| Crystal | Symmetry | Functional | Remark | Enthalpy of formation [eV per atom] |
|---|---|---|---|---|
| Ba₂H₃NS₆ | P6̄2m | r2SCAN meta-GGA | - | -0.76 |
| Pb₅Mg₃S₇Se | R3m | vdW-DF-cx | doubtful: it includes the strain energy of another functional's geometry | -0.93 |